Calculated properties

1. La₃InO₃ [C2/m, monoclinic], (001)-oriented surface, top layer La, then O: r²SCAN electron work function 3.1 eV
2. ZrCo4Zn [F-43m], (110) surface, ending in half a plane of Co over ZrCo2Zn: r²SCAN electron work function 4.2 eV
3. Mg₄Ag₂In₅ [P2/m, monoclinic], (100)-oriented surface, top layer a half-occupied layer of In, then In and In: r²SCAN electron work function 4.1 eV
4. FeGe2 [I4/mcm], (100) surface, ending in Ge over Fe: r²SCAN electron work function 4.9 eV
5. La₂Ni₂Zn₃Al [Cm, monoclinic], (100)-oriented surface, top layer La, then ZnAl: r²SCAN electron work function 2.5 eV
6. Ni₃Pt₄Sn [I4/mmm, tetragonal], (001)-oriented surface, top layer a half-occupied layer of NiSn, then 2 Pt: r²SCAN electron work function 4.5 eV
7. BiIn₃Te₂ [I4/mmm, tetragonal], (110)-oriented surface, top layer BiIn₃Te₂, then BiIn₃Te₂: r2SCAN+rVV10 electron work function 4.3 eV
8. sulvanite-type Cu₃TaTe₄, (111)-oriented surface, top layer Ta, then Te: r2SCAN+rVV10 electron work function 4.2 eV